DFT results

Task: estimate the HSE result for Cu3GeMg3 (space group #166).
Answer: lowest optical phonon at the zone centre (negative if imaginary) -45.34 cm⁻¹

Task: estimate the r²SCAN result for rock-salt InSe (space group Fm-3m) (+2.25% biaxial strain in the (001) plane, other dimensions held).
Answer: lowest optical phonon at the zone centre (negative if imaginary) 61.73 cm⁻¹

Q: What does PET-OMat-S (machine-learned potential) give for BaCuGaPd (space group #160)?
A: The lowest optical phonon at the zone centre (negative if imaginary) is 51.04 cm⁻¹.

Task: estimate the r²SCAN+D3(BJ) result for indium arsenide (space group #129).
Answer: lowest optical phonon at the zone centre (negative if imaginary) 57.92 cm⁻¹

Task: estimate the LDA+SOC result for CuPbRh2 (space group #225).
Answer: lowest optical phonon at the zone centre (negative if imaginary) 154.1 cm⁻¹

Task: estimate the PET-OMat-S (machine-learned potential) result for B6Hf2Y (space group #191).
Answer: lowest optical phonon at the zone centre (negative if imaginary) 159.4 cm⁻¹

Q: What does GGA-PBEsol give for Cd7Se5Te2 (space group #160)?
A: The lowest optical phonon at the zone centre (negative if imaginary) is 16.96 cm⁻¹, the mean lattice thermal conductivity at 300 K is 4.024 W/(m K), the lattice thermal conductivity across the c axis at 300 K is 4.041 W/(m K) and the mean lattice thermal conductivity at 300 K with a single isotope of each element is 4.077 W/(m K).

Q: What does MACE-MPA-0 (machine-learned potential) give for In2PdZn3Zr2 (space group #115)?
A: The lowest optical phonon at the zone centre (negative if imaginary) is -34.51 cm⁻¹.

Q: What does PET-OMat-S+D3(BJ) (machine-learned potential) give for Hf2PtS4Se2 (space group #156)?
A: The lowest optical phonon at the zone centre (negative if imaginary) is 23.78 cm⁻¹.

Task: estimate the r²SCAN result for LiSrZnF6 (space group P312).
Answer: lowest optical phonon at the zone centre (negative if imaginary) 78.25 cm⁻¹

Q: What does r²SCAN give for AgCu2Pd (space group #123)?
A: The lowest optical phonon at the zone centre (negative if imaginary) is 110.9 cm⁻¹.

Task: estimate the GGA-PBEsol result for Heusler GaRu2Ti (space group #225).
Answer: lowest optical phonon at the zone centre (negative if imaginary) 185.9 cm⁻¹